AM05 predicts that In$_{2}$ZrF$_{6}$ (No. 12) (+2% strain along [100], no Poisson relaxation) has a calculated band gap E$_{g}$ of 2.95 eV.